First-principles data

With r2SCAN+rVV10, we obtain for a shorted capacitor of wurtzite Al0.67Sc0.33N (0001) on Mo(110) and under Ru(0001) (8 cation planes thick, ordered alloy with zigzag chains of the rarer cation, bcc Mo and hcp Ru strained to fit the film, abrupt single-domain model, polarized away from the top interface, at the interface that the polarization points away from) (remark: not checked against measurements) an areal density of contacts between aluminum in the film and ruthenium in the electrode of 14.5 per nm², a minimum Al(film)–Ru(electrode) interatomic distance d_min of 2.85 Å and a mean contact distance d(Al_film–Ru_electrode) of 2.98 Å.